* Ti2RuO6 (space group P42/mnm): r2SCAN+U shear modulus 105 GPa, Young's modulus 275 GPa
* Bi3WO7 (space group C2): r2SCAN+U density 9.38 g/cm³, energy above competing phases 80 meV/atom
* SrMn2Co2Ga2Ge2 (space group P4mm): DFT-r2SCAN largest atomic moment 3.60 μB, magnetisation 0.00 T, size of the spin polarisation at Fermi level 0.00 %, lead of parallel spins over the best other order -39 meV per magnetic atom
* Th3IrH4O4 (space group Amm2), (211) face: r2SCAN+rVV10 surface energy 1.2 J/m²
* K4Cr4Te7Se (space group R3m): DFT-HSE06 volume 28 Å³ per atom
* CaMg15Si8 (space group F-43m): diffusion Monte Carlo on cohesion (with LDA's fixed nodes) cohesive energy by diffusion Monte Carlo 2.74 eV per atom
* (H3O)FeO(AsF6)2 (space group Pnma): r2SCAN+U+rVV10 density 3.43 g/cm³, energy above competing phases 72 meV/atom
* HfTa2Sn3 (space group Fmmm): DFT-r2SCAN formation energy -0.2 eV per atom
* YFe2Co2Cu (space group Amm2): DFT-r2SCAN net magnetic moment 1.4 μB per atom
* MgBeH4 (space group Cmcm): DFT-r2SCAN (remark: the crystal is unstable) energy to give off H2 0.20 eV per molecule
* InMo3N5 (space group Cmcm): DFT-r2SCAN (remark: the magnetic order is undecided) largest atomic moment 1.13 μB, magnetisation 0.12 T, size of the spin polarisation at Fermi level 77 %, lead of parallel spins over the best other order 4 meV per magnetic atom
* Hf2VN4 (space group Pnma): r2SCAN+rVV10 volume 10 Å³ per atom